First-principles data

- acetic acid adsorbed on hydroxylated wurtzite ZnO(0001), with 5.6 bridging OH per nm², coverage 0.92 per nm², intact: r2SCAN+rVV10 (remark: not checked against measurements; the slab has an unscreened polarization field; at best metastable, as a reacted form is lower in r2SCAN+rVV10; a bond of the surface opens) binding energy to the surface (negative if bound) -1.32 eV
- H2O adsorbed on bare α-Al2O3(0001), coverage 0.73 per nm², intact: rev-vdW-DF2//r2SCAN+rVV10 binding energy to the surface (negative if bound) -1.27 eV